Computed values

r2SCAN+rVV10 run on Au_3 on Si(111):CH3, one CH3 per outermost Si atom, lowest-energy structure found, unreacted with the surface (remark: this method missed its lab check; may include a change of the surface itself) finished: binding energy per atom relative to isolated adatoms (positive = bound) = 1.24 eV, E_detach (one atom to an isolated adatom) = 1.26 eV
B3LYP-D4/C-PCM with no outer waters run on aqueous [Ga(C5HF6O2)(H2O)4]²⁺, octahedral, singlet, ligand bound by 2 carbonyl O; ligand, in any protonation state: hexafluoroacetylacetonate finished: harmonic frequency of the highest-energy normal mode = 3783 cm-1
HSE06-D3(BJ)//r2SCAN+rVV10 run on CaF2(111), reaction Ca* + 2 F* + CH3COOH(g) → Ca vacancy + CaF(CH3COO)(g) + HF(g) at a top Ca atom (originally bonded to 7 F), 1.52 nm² cell (remark: r2SCAN+rVV10 missed its lab check on which materials etch) finished: overall reaction energy per removed atom = 6.01 eV
CCSD(T)//ωB97X-D3(BJ) run on gas-phase dissociative ionization e⁻ + TeMeCl → TeCl + CH3⁺ + 2 e⁻ (remark: not checked against measurements) finished: thermochemical threshold at 0 K = 12.02 eV
HSE06-D3(BJ)//r2SCAN+rVV10 run on amorphous Si3N4 with 4.3×10¹⁴ cm⁻² NH2 and 4.3×10¹⁴ cm⁻² NH, reaction N-H* + Ru(tmm)(CO)3 → N-Ru(CO)3(tmm·H)* (Ru(tmm)(CO)3 = tricarbonyl(trimethylenemethane)ruthenium) at a full inhibitor layer of pivalic acid (bound by tBuCOOH + NH2* → C5H9O2* + NH3; 3.4 per nm²), less one molecule per cell,, simulation cell cross-section 1.16 nm² (remark: not checked against measurements; from a constrained structure, not a true saddle; its edge-sharing tetrahedra may be unusually reactive; one patch of a glass that a learned potential made; the slab has a lower form) finished: ETS relative to the separated reactants = 1.51 eV, energy barrier with respect to the adsorbed state = 2.23 eV, ETS(inhibited) − ETS(uninhibited), each at its best site = 1.16 eV
LAK on r2SCAN geometries run on amorphous InGaZnO4, Ga atom (neighbours O at 1.82, 1.84, 1.86 and 1.87 Å; nearest metal Zn at 2.98 Å; 1.94 Å from the defect) at an O vacancy (charge +2; the missing O was bonded to 1 In and 2 Ga; nearest metals Ga at 1.9 Å, Ga at 2.2 Å, In at 2.3 Å, Zn at 2.8 Å and Zn at 2.9 Å) (remark: such values missed their lab check; a learned potential made the glass; the sign means little, as η is near 1) finished: ⁷¹Ga NMR quadrupolar coupling parameter C_Q = 10.4 MHz, asymmetry ηQ of the quadrupole coupling tensor = 0.96
r2SCAN+rVV10 run on zinc blende Al0.83Sc0.17N with Y on 16.7% of the cation sites, stress-free, one quasi-random Al32Sc8Y8N48 cell finished: ECN(Al) = 4.0, average bond length of Al = 1.919 angstrom, ECN(Sc) = 4.0, average bond length of Sc = 2.075 angstrom, ECN(Y) = 4.0, average bond length of Y = 2.209 angstrom
HSE06 on r2SCAN geometries run on amorphous indium gallium oxide with an atomic In:Ga ratio of 1:1, O atom (bonded to 2 In and 1 Ga; 3.89 Å from the defect) at interstitial H (charge -1; as a hydroxyl; nearest metals In at 2.4 Å, Ga at 2.5 Å, In at 2.5 Å, In at 2.7 Å and Ga at 3.0 Å) (remark: such values missed their lab check; a learned potential made the glass; metals trap two of the electrons, and in HSE06 such forms are almost never as stable as charge +1; includes a lasting rearrangement of the glass) finished: C_Q(¹⁷O) = 4.42 MHz
RPBE//r2SCAN+rVV10 run on α-cristobalite SiO2(101) surface with 4.9 single silanols/nm², etch step (*O)3Si(NH2) + HF(g) + H2O(g) → (*O)3SiF + H2O(g) + NH3(g) (HF replacing NH2, with H2O as the proton's relay), supercell cross-section 1.63 nm² (remark: not checked against measurements) finished: energy of co-adsorption of both molecules prior to reaction (exothermic negative) = -0.89 eV, energy of reaction for infinitely separated reactants and products = -0.76 eV, reaction energy from separated reactants to separated products at the most favorable site found = -0.84 eV, reaction energy before product desorption (relative to isolated reactants) = -1.53 eV, ΔE_des for removal of both gas-phase products = 0.76 eV
LAK on r2SCAN geometries run on Si-substituted GaAs (F-43m, 1.56% Si occupancy on the Ga site, 3.4×10²⁰ cm⁻³), regularly spaced neutral dopants, constrained to the pristine r2SCAN cell, no SO coupling (remark: not checked against measurements) finished: electron Fermi energy (EF − Ec) from the unperturbed host band structure at the same carrier concentration = 0.479 eV, DOS(EF) of the pristine host under equivalent rigid-band electron doping = 2.5e+21 per eV per cm³
ωB97X-D3(BJ) run on gaseous AlBr⁻, doublet, anion of: aluminium monobromide finished: distance between Al and Br = 2.467 angstrom
r2SCAN+rVV10 run on 4-atom Ir cluster on the Mo(110) surface, lowest-energy structure found, unreacted with the surface (remark: this method missed its lab check) finished: binding energy per atom relative to isolated adatoms (positive = bound) = 0.20 eV, E_detach (one atom to an isolated adatom) = 0.38 eV, energy per atom above the bulk-metal reference = -0.04 eV, average binding energy per atom of the supported cluster, free-atom reference (positive = bound) = 7.62 eV, fragmentation energy into adsorbed clusters of 2 and 2 atoms = 0.68 eV